Task: estimate the r²SCAN result for an O atom (bonded to 1 In, 1 Ga and 1 Zn; to 2 In, 1 Ga and 1 Zn without the defect; 2.99 Å from the defect) at interstitial H (charge -1; as a hydroxyl; nearest metals Zn at 2.4 Å, Zn at 2.5 Å, Zn at 2.6 Å, In at 3.3 Å and Ga at 3.4 Å) in low-density a-InGaZnO₄ (ρ = 5.53 g/cm³) (remark: not checked against measurements; a learned potential made the glass; it may ionize in a larger cell; metals trap two of the electrons, and in HSE06 such forms are almost never as stable as charge +1; includes a lasting rearrangement of the glass; without the cell's charged background, about 0.2 eV higher per unit of positive charge; with the core hole its sign may differ).
Answer: initial-state O 1s binding-energy shift (relative to its element's mean in the defect-free film) -0.57 eV and initial-state O 1s binding-energy shift (relative to the same atom without the defect) -0.99 eV